DFT results

LDA gives AuRh$_{7}$ (Fm-3m, no. 225) (-1.2% axial strain in the [110] direction) a density of states within about 0.2 eV of the Fermi energy of 1.667 states/eV per atom. HSE06 predicts that WCuAl (Imma, no. 74) has a density of states within about 0.2 eV of the Fermi energy of 0.183 states/eV per atom, a polycrystalline shear modulus in the Voigt-Reuss-Hill approximation of 131.8 GPa, a VRH Young's modulus of 328.3 GPa, a Poisson's ratio (Voigt–Reuss–Hill average) of 0.246, an aggregate compressional wave velocity V$_{P}$ of 5.865 km/s and a transverse sound velocity v$_{t}$ of the polycrystalline aggregate of 3.405 km/s. r2SCAN predicts that Ga$_{5}$N$_{2}$PSb$_{2}$ (R3m, no. 160) (lattice parameters set to Ga$_{5}$N$_{2}$PAs$_{2}$ values) has a density of states within about 0.2 eV of the Fermi energy of 0.151 states/eV per atom. PBEsol predicts that Fe$_{3}$PtNi$_{2}$ (Cmmm, no. 65) (under +1.2% shear between [001] and [100]) has a density of states within about 0.2 eV of the Fermi energy of 0.625 states/eV per atom, a degree of spin polarisation around E$_{F}$ of -39.35 %, a maximum site-projected spin moment of 2.696 μB, an E$_{strain}$ of 0.741 meV per atom and a τ of 1.683 GPa.